[DFT (PBEsol)] CoNbAs in Pnma: density = 9.22 g/cm³, energy above competing phases = -97 meV/atom, states at Fermi level = 0.77 per eV per atom